Calculated properties

1. W$_{2}$TaS$_{6}$ in Cm, monoclinic: TPSS density of states within about 0.2 eV of the Fermi level 0.302 states/eV per atom